crystal	space group	case	theory	result
LuVNO	P4/mmm	-	WC	largest atomic spin magnetic moment 2.330 μ_B
Cu2Cr3SbSe8	R-3m	moments aligned ↑↑↓	WC	largest atomic spin magnetic moment 2.589 μ_B; energy relative to the ferromagnetically initialized state 48.20 meV per Cr atom